Calculated properties

With LC-ωPBE-D3(BJ)/SMD//B3LYP-D4, we obtain for the aqueous cleavage of the Ge-Ge bond of GeH2-Ge on an edge of a ten-atom cage cut from germanium and capped with H, as on a (100) face (a cluster model of germanium) by HF (3 further explicit waters, etchant at 1 mol/L, direct path with no adduct) (remark: this method missed its lab check) a Gibbs free energy of association of the separated reactants into the reactant complex at 25 °C of 21.6 kJ/mol, an activation free energy with respect to the isolated reactants at 25 °C (Ge–Ge scission with Ge–F formation and 4 H transfers) of 176.5 kJ/mol and a ΔG of the product complex vs. separated reactants (25 °C) of 44.1 kJ/mol.
With LC-ωPBE-D3(BJ)/SMD//B3LYP-D4, we obtain for Si-Si scission by HF(aq) (Si model cluster: Si(OH)$_3$-SiH(SiH$_3$)$_2$) (3 further explicit waters, etchant at 1 mol/L, associative path) (remark: this method missed its lab check) a Gibbs free energy of association of the separated reactants into the reactant complex at 25 °C of 20.7 kJ/mol, a relative Gibbs energy of TS1 (Si-F formation, 25 °C, separated reactants taken as zero) of 53.2 kJ/mol, a relative Gibbs energy of intermediate 1 (adduct, 25 °C, separated reactants = 0) of 40.2 kJ/mol, a G$_{rel}$ of the second TS (Si–Si bond rupture, 25 °C, zero at the isolated reactants) of 80.3 kJ/mol, a second-intermediate free energy referenced to the free reactants (bond broken, entering group bonded to the centre, 25 °C) of 56.6 kJ/mol and a ΔG of the product complex vs. separated reactants (25 °C) of -91.4 kJ/mol.